formula; space group; method; plasma frequency [eV]; root-mean-square Fermi velocity [×10⁵ m/s]; ρ·λ [×10⁻¹⁶ Ω m²]; lowest plasma frequency ωp [eV]; ωp,max [eV]; product of resistivity and electron mean free path along the most favourable axis [×10⁻¹⁶ Ω m²]
YNi2Ga2; I4/mmm; r2SCAN meta-GGA; 4.80; 5.12; 11.9; 4.79; 4.80; 11.4